DFT results

According to MACE-MPA-0 (machine-learned potential), AlCdNi6C2 (space group P4/mmm) has a softest optical mode frequency at q = 0 (negative if unstable) of 59.92 cm⁻¹.

According to HSE06 hybrid DFT, Sc3AlO6 (space group R3) (+3% uniaxial strain along [0001]) has a calculated minimum vertical band gap of 6.314 eV.

According to rev-vdW-DF2, Ga3B3N4Sb2 (space group P3m1) has a mass density of 5.048 g/cm³, an average nearest-neighbour interatomic distance of 1.960 angstrom, a unit-cell parameter a of 2.933 angstrom, a lattice parameter c of 23.90 angstrom and an average distance from the Sb site to its first coordination shell of 3.127 angstrom.

According to GGA-PBEsol, Ni2CuO3 (space group C2/m) has a volume of 8.9 Å^3/atom.

According to GGA-PBEsol, FeAuK2H6 (space group P4/mmm) has a ΔHf of -0.13 eV atom⁻¹.

According to GGA-PBEsol, Zn3Mg2S3Se2 (space group R3m) has a volume of 21.8 Å^3/atom.

According to DFT-LDA, MnKSb (space group P4/nmm) has a magnetic moment of 0.00 μB per atom.

At the SevenNet-0 (machine-learned potential) level, ZrAl2SrO6 (space group I-42m) shows a volume of 10.4 Å^3/atom.

At the AM05 level, NbRuO4 (space group Cmmm) (+0.75% shear strain between [001] and [010]) shows a magnetic moment of 0.14 μB per atom.

At the PET-OMat-S (machine-learned potential) level, PbSi5N8 (space group Pm) shows a softest optical mode frequency at q = 0 (negative if unstable) of 74.25 cm⁻¹.

According to GGA-PBEsol, CuPt-ordered GaP0.5As0.5 has a relative energy vs. the P3m1 ordering with 17% heteroatomic pairs of 0.168 meV per atom.

At the DFT-LDA level, ZnHgMgTe3 (space group Imm2) (-2% uniaxial strain along [010]) shows a directionally averaged hole effective mass (harmonic mean) of 0.152 mₑ.